Cu(100) surface at 1/4 monolayer chlorine coverage by DFT (PBEsol) (remark: the added element's arrangement is assumed) → workfunction 4.84 eV